First-principles data

formula; symmetry; system; functional; electronic DOS in a window of about ±0.2 eV centered on the Fermi energy [states/eV per atom]
dhcp Al; P63/mmc; (0001) surface, 7.1 Å film; SCAN; 0.335